crystal  space group  case  theory  remark  result
BiPtPdI  P3m1, trigonal  -  r²SCAN  -  D(E) averaged from about 0.2 eV below to about 0.2 eV above EF 0.306 states/eV per atom
IrRu2NbO8  Imm2, orthorhombic  at a pressure of 2.5 GPa  PBEsol  -  cell volume per atom 10.7 A^3/atom
Zn5MgO6  P-3m1, trigonal  uniaxial strain ∥ [11-20]: -2%  PBE  -  effective mass of electrons 0.20 m0
CrO3  Ama2  -2.4% biaxial strain in the (001) plane  r2SCAN+rVV10  doubtful: the k-points may have missed a band edge, or a crossing of bands  effective mass of electrons 5.12 m0